1. gas-phase reaction ZrEt(NMe2)3 → ZrEt(NMe2)2 + NMe2: ωB97M(2)//PBE0-D3(BJ) (remark: not checked against measurements) bond dissociation enthalpy at 298 K 384.5 kJ/mol
2. a-InZnO (In:Zn = 1:3), In atom (neighbours O at 2.07, 2.22, 2.27, 2.27 and 2.37 Å; H at 1.73 Å; nearest metal Zn at 2.90 Å; 1.73 Å from the defect) at an O vacancy holding one H (charge -1; as H on metal; the missing O was bonded to 3 In and 1 Zn; nearest metals In at 1.7 Å, Zn at 2.0 Å, Zn at 2.2 Å, Zn at 2.7 Å and Zn at 3.0 Å): r2SCAN ΔSCF (remark: not checked against measurements; a learned potential made the glass; it may ionize in a larger cell; metals trap two of the electrons, and in HSE06 such forms are almost never as stable as charge +1; without the cell's charged background, about 0.2 eV higher per unit of positive charge) core-level In 3d binding-energy shift (relative to its element's mean in the defect-free film) -0.19 eV